DFT results

compound, space group, method, result
tetragonal FePd6In, "P4/mmm, #123", DFT (r2SCAN), cell volume per atom 15.2 A^3/atom
K2NpPuO6, Fm-3m, DFT (r2SCAN), separation of the two highest valence bands in the VBM spin channel 0.08 eV
tetragonal Zr2GeAs3, "P-4m2, #115", DFT (r2SCAN), lightness (L*) 75; a* -2; CIELAB yellow-blue coordinate b* -3; C* 4
monoclinic Li2ZnSnS4, "Pc, #7", DFT (r2SCAN), C46 -0.5 GPa
monoclinic LiWF5, "C2/c, #15", r²SCAN+U, hole effective mass along the c axis 31 m_0
orthorhombic Ca4Ni3Cu, "Pmm2, #25", DFT (r2SCAN), C11 85.0 GPa; C12 27.0 GPa; C13 35.6 GPa; C22 69.8 GPa; C23 33.5 GPa; C33 57.6 GPa
monoclinic LiTeO2Br, "P21/m, #11", r²SCAN+rVV10, valence-band density-of-states effective mass 1.2 m_0; Nv at 300 K 3.5e+19 cm^-3; valence-band separation Ev1 − Ev2 0.73 eV
orthorhombic mercuric sulfide, "Pmmn, #59", r²SCAN+rVV10, average partial charge on mercury by Bader partitioning 0.55 e; average partial charge on sulfur by Bader partitioning -0.55 e
hexagonal Y3NiAl3Sn2, "P-62m, #189", DFT (r2SCAN), 4d-projected electron count per Y site in the occupied bands 2.2; occupied Y 4d band centre relative to EF -2.40 eV; 3d-projected electron count per Ni site in the occupied bands 8.8; occupied Ni 3d band centre relative to EF -2.20 eV; 3p-projected electron count per Al site in the occupied bands 2.2; occupied Al 3p band centre relative to EF -3.34 eV
tetragonal Ca2Rh3IrGa4, "P-4m2, #115", DFT (r2SCAN), DOS at the Fermi level 0.33 per eV per atom
orthorhombic HfTi2Ga, "Cmcm, #63", DFT (r2SCAN), C11 156 GPa; C12 66.0 GPa; C13 126 GPa; C22 238 GPa; C23 76.2 GPa; C33 146 GPa
Bi3AlTe6, Cmc21, hybrid DFT (HSE06), calculated direct band gap 0.97 eV; calculated band gap with SOC 0.38 eV; calculated SOC-corrected minimum direct gap 0.55 eV